Calculations on an O vacancy near the interface of amorphous SiO2 on β-Ga2O3(-201) (6.1 Å into the β-Ga2O3 from interface 1, at a site bonded to 4 Ga) with TASK (remark: one site in one model; a metastable level in HSE06; not converged with the cell's size; the same calculation in HSE06 missed its lab check) yield a thermodynamic transition level ε(+2/+1) relative to the β-Ga2O3 VBM of 3.32 eV.
With HSE06, we obtain for a Li_Ga center in GaP (gallium phosphide) (charge -1, spin 1/2, about C3v symmetry, nucleus: Ga with 4 P at 2.36 to 2.37 Å, 4.39 Å from the atom with the most spin, mean of 3 alike) (remark: the isotropic part lacks core polarization) an A_iso(⁶⁹Ga) of -13.9 MHz and a ⁶⁹Ga anisotropic hyperfine parameter b (A∥ = a + 2b) of -0.31 MHz.
Calculations on the reaction 1/2 N2(g) → N(surface) on initially clean Si(100)-p(2×2) with buckled dimers after adsorption of 13.5 N atoms per nm² (1.18 nm^2 surface supercell) with RPBE//r2SCAN+rVV10 (remark: r2SCAN+rVV10 missed its lab check on metals; a rebuilt layer, which a real surface needn't reach) yield a cumulative average reaction energy up to this coverage, starting from zero of -1.07 eV and a mean reaction energy between 10.2 nm⁻² and this coverage of -1.36 eV.
Calculations on a shorted capacitor of polar (Pca21) ZrO2 (001) between Mo(110) electrodes (8 cation planes thick, bcc Mo strained to fit the film, abrupt single-domain model, polarization counted from cubic fluorite, with 1/2 O added and 1/2 H added for each outermost cation at its top interface, polarized toward the top interface, at the interface that the polarization points toward) with r2SCAN+rVV10 (remark: not checked against measurements) yield an areal density of H(film)–Mo(electrode) contacts of 7.5 per nm², a shortest distance from a film hydrogen atom to an electrode molybdenum atom of 1.75 Å, an average H–Mo contact length (H in the film, Mo in the electrode) of 1.87 Å, an areal density of O(film)–Mo(electrode) contacts of 20.0 per nm², a shortest distance from a film oxygen atom to an electrode molybdenum atom of 2.09 Å and an average O–Mo contact length (O in the film, Mo in the electrode) of 2.21 Å.
With rev-vdW-DF2, we obtain for HF adsorbed on Ru/Si-terminated CsCl-type RuSi(110) precovered with 10.3 F per nm² (cell cross-section 0.97 nm^2) (remark: the surface itself rearranges; the layer rearranges into a lower form than its reference; the layer has a lower arrangement that the search missed; the search may have missed a lower arrangement of the layer; may include a further rebuilding of the surface; the layer is metastable) a q_Bader(ads) of 0.04 e, an adsorption-induced work function change of -0.19 eV and a highest harmonic wavenumber of the adsorbate of 3286 cm⁻¹.
With r²SCAN, we obtain for an O atom (bonded to 1 Ga and 3 Zn; 3.64 Å from the defect) at an O vacancy (charge 0; the missing O was bonded to 1 Ga and 3 Zn; nearest metals Zn at 1.4 Å, Zn at 1.8 Å, Zn at 1.8 Å, Ga at 3.2 Å and Zn at 3.2 Å) in Ga-Zn-O in the amorphous phase (Ga:Zn at. ratio 1:2) (remark: not checked against measurements; a learned potential made the glass; includes a lasting rearrangement of the glass; with the core hole its sign may differ) an initial-state oxygen 1s core-electron binding energy minus its mean value in the film without defects of 0.36 eV and an O 1s binding energy shift without final-state effects, relative to the same atom in the absence of the defect of 0.08 eV.
Calculations on a Ga atom (bonded to 4 O; 2.37 Å from the defect) at interstitial H (charge -1; as a hydroxyl; nearest metals Ga at 2.4 Å, Ga at 2.5 Å, In at 3.1 Å, Ga at 3.3 Å and Ga at 3.3 Å) in amorphous indium gallium zinc oxide with an atomic ratio of In:Ga:Zn = 1:2:1 with HSE06 on r2SCAN geometries (remark: such values missed their lab check; a learned potential made the glass; metals trap two of the electrons, and in HSE06 such forms are almost never as stable as charge +1; includes a lasting rearrangement of the glass) yield a quadrupole interaction constant C_Q of the ⁷¹Ga nucleus of -9.1 MHz.
Calculations on cyclo[C(CHCH3)CHCHCHCH] on Ir(111) + 3.9 N/nm² (cell cross-section 1.03 nm^2) with optB88-vdW//rev-vdW-DF2 (remark: the same calculation in rev-vdW-DF2 missed its lab check on clean surfaces) yield an adsorption energy, with more negative values meaning stronger binding of -2.94 eV and an E_ads − E_ads(clean surface), positive if weaker of 0.54 eV.
Calculations on the reaction N2H4* → NH2NH* + H* on Ru(10-15) precovered with 1.8 (EtCp) per nm² (1.69 nm² cell) with rev-vdW-DF2 (remark: this method missed its lab check on clean surfaces' barriers; any barrier to entering the layer is left out) yield an apparent activation energy relative to the gas-phase reactant of -0.85 eV.
Calculations on Y-for-Hf substitution at the (010)-plane 180° ferroelectric domain wall in o-phase (Pca2_1) Hf0.5Zr0.5O2 (tetragonal pattern preserved, polar layers aligned, layered cation order alternating along c, ε = -1% biaxial ⊥ polar axis, q = -1, site (0, 0, 0) in the non-polar parent cell, 53 Å² of wall per defect, O kept within its cation tetrahedron during wall motion) with PBEsol on r2SCAN+rVV10 geometries (remark: not checked against measurements) yield an activation energy for motion of an equal area of pristine domain wall of 0.080 eV.
With RPBE on r2SCAN geometries, we obtain for one impact of a neutral 25 eV Kr atom on Si0.5Ge0.5(100)-(2×1), with one Cl on each dimer atom (incident along the normal, aimed at a point 0.1 Å from the highest Si atom, on a line that passes 0.64 Å from Cl 1.9 Å above the top and 0.10 Å from Si at the top, slab at 0 K, at the moment of the greatest force on the projectile) (remark: not checked against measurements; one trajectory, not a mean) a potential energy referenced to the undisturbed surface and a distant projectile of 8.53 eV.
Calculations on the Mg_Ga-Be_Ga complex in β-gallium oxide (charge -1, spin 1/2, on the Ga site with 4 O at a mean 1.84 Å and the Ga site with 6 O at a mean 2.00 Å, about C1 symmetry, nucleus: Ga with 4 O at 1.83 to 1.86 Å, 3.53 Å from the atom with the most spin) with DD-PBE0 on HSE06 geometries yield a ⁶⁹Ga nuclear quadrupole coupling eQV_zz/h of -18.3 MHz and a spin-up minus spin-down electron count in the atom's Voronoi cell of -0.001 electrons.
With optB88-vdW//rev-vdW-DF2, we obtain for the bond scission of adsorbed POF3 that gives PF3* and O* on platinum (111) (remark: not checked against measurements) a reaction energy E_rxn, non-interacting separate adsorbates of 0.09 eV.
With PBE0-D3(BJ)//ωB97X-D3(BJ), we obtain for the gas-phase dissociative ionization e⁻ + PH(NEt2)2 → PH(NEt2)⁺ + NEt2 + 2 e⁻ (remark: not checked against measurements) a thermochemical reaction threshold ΔE(0 K) of 9.23 eV.
With r²SCAN, we obtain for polar Pca2₁ HfO2 with cation-site Gd and anion-site F fractions of 6.25% and 3.12% respectively (at zero stress, one Hf30Gd2O62F2 SQS realization, spatially uniform switching, roles of polar and spacer layers exchanged) (remark: not checked against measurements) an energy of the switched state relative to the initial state, with the dopant sites unchanged of 30.7 meV per formula unit and a half of the polarisation reversal 2P_s along the c-axis of 48.5 μC/cm2.
With HSE06-D3(BJ)//r2SCAN+rVV10, we obtain for the reaction N-H* + Ni(acac)2 → N-Ni(acac)* + Hacac (first ligand exchange) on β-phase Si3N4(0001) with surface group densities of 6.0 nm⁻² (NH2) and 6.0 nm⁻² (NH) (periodic surface cell, 1.50 nm²) (remark: r2SCAN+rVV10 missed its lab check on barriers; a spin crossing wasn't calculated) an Ea (relative to the adsorbed state) of 1.86 eV, an apparent activation energy (TS relative to the separated reactants) of 0.25 eV and a reverse barrier from the adsorbed products of 0.45 eV.
Calculations on the ScBr2F···HF precursor complex on the gas-phase protolysis pathway to ScBrF2 + HBr (spin singlet) with PW6B95-D3(BJ)//ωB97X-D3(BJ) (remark: not checked against measurements) yield an enthalpy minus the summed enthalpies of the isolated reactants, all at 298 K of -74.5 kJ/mol.
Calculations on an In atom (bonded to 6 O; 3.60 Å from the defect) at an O vacancy (charge +2; the missing O was bonded to 1 In and 2 Ga; nearest metals Ga at 1.7 Å, Ga at 2.2 Å, In at 2.3 Å, Zn at 3.1 Å and In at 3.3 Å) in amorphous indium gallium zinc oxide with an atomic ratio of In:Ga:Zn = 2:1:1 with r²SCAN (remark: not checked against measurements; a learned potential made the glass; includes a lasting rearrangement of the glass; without the cell's charged background, about 0.2 eV higher per unit of positive charge; with the core hole its sign may differ) yield an initial-state indium 1s core-electron binding energy minus its mean value in the film without defects of -0.23 eV and an In 1s binding energy shift without final-state effects, relative to the same atom in the absence of the defect of -0.27 eV.
Calculations on C interstitial near the nitrided SiO2/4H-SiC interface on the polar faces (0.4 Å into the 4H-SiC from interface 1, the Si face, (0001), of 4H-SiC against nitrided SiO2, bonded to 4 Si at charge +2, bonded to 4 Si at charge -2) with TASK (remark: one site in one model; the defect moves or rebonds away from this site; the same calculation in HSE06 missed its lab check) yield an effective electron correlation energy, U_eff, of the defect in charge state 0 of 0.98 eV and an effective electron correlation energy, U_eff, of the defect in charge state -1 of 0.47 eV.
Calculations on one impact of a neutral 50 eV Xe atom on bare monoclinic HfO2(-111) (incident along the normal, aimed at a point 0.1 Å from the highest Hf atom, on a line that passes 1.69 Å from O at the top and 0.10 Å from Hf 0.9 Å below the top, slab at 0 K, depths below the host's highest atom, negative above it) with r2SCAN molecular dynamics (remark: one trajectory, not a mean) yield a distance of the incident particle from the nearest target atom 1.3 fs into the simulation of 4.19 Å, a distance of the incident particle from the nearest target atom 8.9 fs into the simulation of 3.61 Å, a distance of the incident particle from the nearest target atom 16.5 fs into the simulation of 3.05 Å, a distance of the incident particle from the nearest target atom 24.1 fs into the simulation of 2.57 Å, a distance of the incident particle from the nearest target atom 31.9 fs into the simulation of 2.15 Å and a distance of the incident particle from the nearest target atom 41.3 fs into the simulation of 1.69 Å.
With G0W0@ωB97X-D3(BJ)//ωB97X-D3(BJ), we obtain for gaseous HfCl3(NEtMe) (name: trichloro(ethylmethylamido)hafnium) (remark: not checked against measurements) a vertical ionization energy from occupied level 1 (counted from the HOMO, degenerate levels as one) of 9.4 eV, a vertical ionization energy from occupied level 2 (counted from the HOMO, degenerate levels as one) of 11.6 eV, a vertical ionization energy from occupied level 3 (counted from the HOMO, degenerate levels as one) of 11.6 eV, a vertical ionization energy from occupied level 4 (counted from the HOMO, degenerate levels as one) of 11.9 eV, a vertical ionization energy from occupied level 5 (counted from the HOMO, degenerate levels as one) of 12.0 eV and a vertical ionization energy from occupied level 6 (counted from the HOMO, degenerate levels as one) of 12.4 eV.
With HSE06 on r2SCAN geometries, we obtain for F-43m SiGe with [Mg_Ge] = 1.5×10²¹ cm⁻³ (6.25% of Ge sites) (periodically doped ordered alloy, neutral impurities, r2SCAN cell parameters from before doping, excluding SOC) (remark: not checked against measurements) a calculated host Eg without dopants of 1.091 eV.
Calculations on polar o-HfO2 co-doped on the cation sublattice with La (9.38%) and V (9.38%) (zero stress, single Hf26La3V3O64 SQS, homogeneous polarization switching via Pbcm, O ions crossing the cation planes) with r2SCAN+rVV10 (remark: not checked against measurements; the polar phase is strongly distorted) yield an energy barrier for polarization reversal of 124.5 meV per formula unit, an energy of the switched state relative to the initial state, with the dopant sites unchanged of 19.9 meV per formula unit and a half of the polarisation reversal 2P_s along the c-axis of 83.0 μC/cm2.
Calculations on the H_i-Zn_Ga complex in GaSb (gallium antimonide) (charge 0, C3v symmetry, local vibrational mode: the highest of 2, mainly a stretch of Sb-H) with PBEsol at r2SCAN's lattice (remark: rough, as the stretch pulls hard on its neighbours) yield a harmonic mode frequency ω (64-site supercell, Brillouin zone sampled at one point) of 1763 cm⁻¹.
Calculations on a Si dangling bond (backed by two Si and one O) near the interface of Al2O3 on Si(001) (0.6 Å into the Si from interface 2, the lower (001) face of Si against Al2O3, total charge 0, reaction: Si• + HF → Si-F + H) with LC-ωPBE (remark: one path at one site in one model; the released atom ends up bonded, not free; an end point may not be fully relaxed; more than one step, with one saddle converged; not checked against measurements) yield an activation energy of the reverse reaction of 2.03 eV.
With transition-state theory on r2SCAN+rVV10, we obtain for the etch step (*O)3SiF + HF(g) + H2O(g) → (*O)2SiF2 + *OH + H2O(g) (HF breaking the Si-O back bond, with H2O as the proton's relay; biaxially strained by +2%) on α-cristobalite SiO2(101) slab terminated by 4.9 single Si–OH groups per nm² of surface (supercell cross-section 1.70 nm²) (remark: this method missed its lab check on barriers; a higher saddle may lie on the way; a lower path may exist) a common logarithm of the rate coefficient in s⁻¹ for crossing the barrier from the adsorbed state at 25 °C of -7.9, a common logarithm of the rate coefficient in s⁻¹ for crossing the barrier from the adsorbed state at 250 °C of 0.2 and a common logarithm of the rate coefficient in s⁻¹ for crossing the barrier from the adsorbed state at 600 °C of 4.5.
Calculations on the aqueous cleavage of the Si-O bond of Si(CH3)(OH)2-OSiH3 (a cluster model of a low-k organosilicate) by acid hydrolysis with H3O⁺ (1 further explicit water, etchant at 1 mol/L, associative path) with r2SCAN-D4/SMD//B3LYP-D4 (remark: this method missed its lab check; with so few waters the barrier may be far off) yield an activation free energy at 25 °C (largest rise from the reactants or any earlier minimum) of 84.5 kJ/mol and a log10(k_Eyring/s⁻¹) per bond at 25 °C with 1 mol/L etchant of -2.0.
Calculations on a Ca_Al center in α-aluminum fluoride (R-3c) (μi = μi(pure element) for every species) with rev-vdW-DF2 with HSE06 band edges (remark: not converged with the cell's size; not checked against measurements) yield a defect formation energy at mid-gap of 1.60 eV and an energetically most favorable charge state, Fermi level halfway between VBM and CBM of -1 e.
Calculations on the reaction Co(EtCp)2* → Co(EtCp)* + (EtCp)* on Co(0001) with harmonic transition-state theory on r2SCAN+rVV10//rev-vdW-DF2 (remark: the same calculation in rev-vdW-DF2 missed its lab check on barriers; its magnetic state may differ from rev-vdW-DF2's; the path may rise further; only an estimate, as no saddle converged) yield a log10 k_fwd (s⁻¹) at 200 °C of -1.2, a log10 k_fwd (s⁻¹) at 300 °C of 1.2, a log10 k_fwd (s⁻¹) at 400 °C of 2.9, a log10 kb (s⁻¹ per site, unit coverages) at 300 °C of -12.3 and a log10 of the reactive sticking probability at 300 °C of -2.3.
With HSE06 on r2SCAN+rVV10 geometries, we obtain for zinc blende AlN with Sr on 12.5% of the cation sites and Si on 12.5% of the cation sites (stress-free, one quasi-random Al36Sr6Si6N48 cell) (remark: not checked against measurements) a total energy relative to the wurtzite structure of 32.6 meV per formula unit.
Calculations on Cl trapped at a vacancy of Nb in Nb4N3 (I4/mmm) (the lowest of the inequivalent Nb sites, Cl next to 5 Nb and 8 N) with r²SCAN yield a d_min(Cl-Nb) of 2.52 Å, a d_min(Cl-N) of 2.91 Å and an off-center displacement of Cl from the vacancy at the nearest ideal Nb site of 1.71 Å.
With HSE06 on r2SCAN+rVV10 geometries, we obtain for (Be, Sn)-codoped w-AlN with Be on 8.33% and Sn on 8.33% of cation sites (stress-free, one Al40Be4Sn4N48 SQS, most favourable unconstrained ferroelectric reversal path identified in a cell of 48 f.u.) a calculated band gap Eg (at the transition state) of 3.73 eV.